Calculated properties

compound & case & theory & remark & ¹⁴N isotropic hyperfine coupling constant [MHz] & nitrogen-14 anisotropic hyperfine parameter (A∥ − a)/2 [MHz] \\
\hline
AlN & Ir_{Al} defect, charge 0, spin 1, about C3v symmetry, nucleus: N with 4 Al at 1.87 to 1.90 Å, 4.79 Å from the atom with the most spin, mean of 6 alike & r²SCAN on HSE06 geometries & in a test radical the isotropic part was over 25% off the all-electron value & 1.52 & 0.33 \\